Simulation summary

Q: What does DFT-r2SCAN give for ZrTiGe2O8 (Immm)?
A: The calculated min. direct gap is 1.937 eV.

Q: What does HISS give for AgCu2AsSe4 (I-42m) (on the lattice of AgCu2AsS4)?
A: The calculated min. direct gap is 1.494 eV.